Computed values

Within rev-vdW-DF2, Cu in place of one Si atom 0.6 Å below the Si-terminated hexagonal MoSi2(10-11) surface (remark: this method missed its lab check on pure metals) is found to have a substitution energy of Cu for Si relative to bulk Cu and bulk Si of 0.91 eV and a ΔE_seg (this site minus the equivalent site at 4.5 Å depth) of -0.18 eV.
Within r2SCAN on r2SCAN+rVV10 geometries, a surface Si atom (bonded to 3 Si, and to Al of the adsorbate; 0.1 Å below the adsorbate-free surface's top heavy atom; one of 2 alike) beside reacted AlEt3 (split into C4H10Al (on Si) and C2H5 (on Si)) on pristine p(2×2)-reconstructed Si(100) with buckled dimers (coverage 0.85 per nm²) (remark: other products may be lower) is found to have a Bader effective charge of silicon in the ground state of -0.30 e, a Bader atomic charge q(Si) in the core-hole final state, hole charge counted of -1.43 e and a range (max − min) of Si 2p3/2 shifts over like atoms in the initial-state approximation of 0.27 eV.